DFT results

[LAK + Boltzmann transport with a constant mean free path] bcc Tl, structure optimized with r2SCAN (remark: the same calculation in r2SCAN missed its lab check; the lattice has imaginary phonons at 295 K in one or more functionals): ordinary weak-field Hall coefficient at 295 K (negative if electron-like) = -0.231 ×10⁻¹⁰ m³/C
[r²SCAN+rVV10] Ge(OMe)4 adsorbed on hydroxylated α-Al2O3(0001), with 15.3 bridging OH per nm², coverage 0.73 × 10¹⁴ cm⁻², molecular state: net Bader charge on the adsorbate = 0.01 e, vacuum level shift on adsorption = -0.38 eV
[RPBE//rev-vdW-DF2] formation of CHCHC* and adsorbed atomic carbon from CCHCHC* on iridium (111) precovered with O at an areal density of 3.9 at./nm², cell cross-section 1.03 nm^2 (remark: not checked against measurements): reaction energy (each species adsorbed separately) = 0.92 eV
[r²SCAN+rVV10] otherwise H-terminated GaN(0001)-(2×2) with N adatoms, reaction SiH3* + H* → SiH4(g) (recombinative desorption) at an adatom and the nearest rest atom (N-SiH3 and Ga-H), periodic surface cell, 1.05 nm²: zero-point correction to the activation barrier = -0.03 eV, zero-point correction to the reaction energy (to the separated products) = -0.06 eV
[harmonic transition-state theory on r²SCAN+rVV10//rev-vdW-DF2] reaction Zn(N(CH3)2)(C2H5)* → Zn(C2H5)* + N(CH3)2* on Mo(110) (remark: the same calculation in rev-vdW-DF2 missed its lab check on barriers; only an estimate, as no saddle converged): log10 of the forward rate constant in s⁻¹ (200 °C) = 10.7, log10 of the forward rate constant in s⁻¹ (300 °C) = 10.9, log10 of the forward rate constant in s⁻¹ (400 °C) = 11.1, log10 of the backward rate constant in s⁻¹ (300 °C, per site at unit coverages) = 7.1, log10 of the reaction probability per collision from the gas (300 °C) = 0.0
[RPBE at r²SCAN's lattice] α-quartz SiO2 in P3221, C on O's site next to S on O's site, charge +1, C1 symmetry: bond length C-S (at the defect) = 1.763 Å
[optB88-vdW//r²SCAN+rVV10] amorphous Si3N4 film surface with NH2 and NH site densities of 4.3 and 4.3 nm⁻², respectively, reaction [C5H7O2]* + Hf(MeCp)2Me(OMe) → Me* + [C5H7O2]Hf(MeCp)2(OMe) (Hf(MeCp)2Me(OMe) = methoxo(methyl)bis(methylcyclopentadienyl)hafnium) at a full inhibitor layer of acetylacetone (enol) (bound by Hacac + NH2* → C5H7O2* + NH3; 3.4 per nm²), less one molecule per cell,, simulation cell cross-section 1.16 nm² (remark: not checked against measurements; its edge-sharing tetrahedra may be unusually reactive; one patch of a glass that a learned potential made; the slab has a lower form): reaction energy (from the separated reactants to the adsorbed products) = -1.91 eV, reaction energy (from the separated reactants to the separated products) = -0.56 eV
[r²SCAN + Boltzmann transport with a constant relaxation time] TaGe2 in P6222, r2SCAN structure (remark: this method missed its lab check on Hall coefficients for a constant mean free path): ordinary weak-field Hall coefficient at 295 K (negative if electron-like) (field along a) = 1.15 ×10⁻¹⁰ m³/C, ordinary weak-field Hall coefficient at 295 K (negative if electron-like) (field along c) = 0.679 ×10⁻¹⁰ m³/C, ordinary weak-field Hall coefficient at 295 K (negative if electron-like) (averaged over directions) = 0.995 ×10⁻¹⁰ m³/C
[HSE06 on r²SCAN geometries] a-InGaZnO4 model prepared by cooling at 3 K/ps, Ga atom (bonded to 5 O; 3.64 Å from the defect) at an O vacancy (charge +2; the missing O was bonded to 2 In, 1 Ga and 1 Zn; nearest metals In at 2.3 Å, Zn at 2.4 Å, In at 2.4 Å, Ga at 2.7 Å and Zn at 3.2 Å) (remark: such values missed their lab check; a learned potential made the glass; the sign means little, as η is near 1): quadrupole coupling C_Q of ⁷¹Ga = -11.4 MHz
[scalar-relativistic ωB97M-V] an isolated pair of neutral K and Sb atoms, lowest electronic state found, relative to the separate atoms (remark: not checked against measurements): interaction energy (2 Å apart) = 4.279 eV, interaction energy (2.2 Å apart) = 2.107 eV, interaction energy (2.4 Å apart) = 0.668 eV, interaction energy (2.6 Å apart) = -0.257 eV, interaction energy (2.8 Å apart) = -0.862 eV
[PBE0-D3(BJ)] the gas-phase reaction Sc(dmae)3 → Sc(dmae)2 + dmae, dmae: 2-dimethylaminoethoxo: Sc-O distance to the leaving ligand in the reactant = 1.968 Å, Sc-N distance to the leaving ligand in the reactant = 2.623 Å, total Wiberg-Mayer bond order to the leaving ligand = 0.88, Bader charge on the leaving ligand in the reactant = -0.71 e, electronic dissociation energy to unrelaxed fragments = 560 kJ/mol
[r2SCAN] cubic Y2O3 in No. 206, Zn substituting for Y (Zn_Y), 24d Wyckoff site with 6 oxygen neighbors, average site–O distance 2.28 Å: distance from the Zn atom to its nearest neighbour, O (charge +2) = 2.02 Å, displacement of the Zn atom from the lattice site (charge +2) = 0.58 Å, distance from the Zn atom to its nearest neighbour, O (charge 0) = 2.00 Å, displacement of the Zn atom from the lattice site (charge 0) = 0.23 Å, distance from the Zn atom to its nearest neighbour, O (charge -3) = 2.05 Å, displacement of the Zn atom from the lattice site (charge -3) = 1.32 Å